First-principles data

| formula | symmetry | functional | result |
|---|---|---|---|
| monoclinic Ga4Ge2O8(OH)F3 | No. 7 | DFT (r2SCAN) | calculated density 5.27 g/cm³; decomposition energy (negative if stable) 3 meV atom⁻¹; cohesion energy 4.74 eV per atom |
| Cu8CoMn7O16 | P-1 | r2SCAN+U | calculated density 5.46 g/cm³; decomposition energy (negative if stable) 12 meV atom⁻¹; density of states at the Fermi level 0.19 per eV per atom |